r²SCAN+rVV10 predicts that an Y-on-Sr substitution (site 2 of 2) in RaSr3S4 (Cmmm) (doped with 16.7% yttrium) has a theoretical maximum gap around the Fermi energy of 2.326 eV and a theoretical HOMO-LUMO energy gap ΔE_HL of 0.000 eV.
HSE06 hybrid DFT gives a Cd-on-In substitution in Ba2AuInO4 (P4/mmm) (site fraction 1/4) (remark: doubtful) a theoretical maximum gap around the Fermi energy of 1.920 eV, a M_tot per cell of 0.500 Bohr magnetons and a max. atomic spin moment m_s of 0.083 Bohr magnetons.
r²SCANh gives hexagonal LaH3O3 a theoretical maximum gap around the Fermi energy of 5.117 eV and a theoretical HOMO-LUMO energy gap ΔE_HL of 5.117 eV.
r²SCANh predicts that a neutral Al vacancy defect (site 2 of 2) in ordered Ga0.25Al0.75P (Amm2) (cell size N_atoms = 32) (remark: doubtful: the moment doesn't fit the electron count, so bands are partly filled on this k-mesh) has a theoretical maximum gap around the Fermi energy of 1.018 eV, a theoretical HOMO-LUMO energy gap ΔE_HL of 0.000 eV, a M_tot per cell of 2 Bohr magnetons and a max. atomic spin moment m_s of 0.336 Bohr magnetons.
DFT-LDA predicts that a neutral Se vacancy defect in CdHg2SeTe2 (Cm) (cell size N_atoms = 36) has a theoretical maximum gap around the Fermi energy of 0.420 eV and a theoretical HOMO-LUMO energy gap ΔE_HL of 0.420 eV.
DFT (PBEsol) predicts that a Pb-on-Ag substitution in CsAgO (I4/mmm) (site fraction 1/12) has a theoretical maximum gap around the Fermi energy of 1.118 eV and a theoretical HOMO-LUMO energy gap ΔE_HL of 0.173 eV.
HSE06+D3(BJ) gives a Cl-on-S substitution (site 1 of 2) in In8TeS2Se5 (P3m1) (site fraction 1/6) a theoretical maximum gap around the Fermi energy of 0.542 eV and a theoretical HOMO-LUMO energy gap ΔE_HL of 0.000 eV.
RS-DDH predicts that a neutral Ra vacancy defect in Ra2ZnTeO6 (Fm-3m) (cell size N_atoms = 30) has a theoretical maximum gap around the Fermi energy of 1.072 eV, a theoretical HOMO-LUMO energy gap ΔE_HL of 0.000 eV, a M_tot per cell of 2 Bohr magnetons and a max. atomic spin moment m_s of 0.173 Bohr magnetons.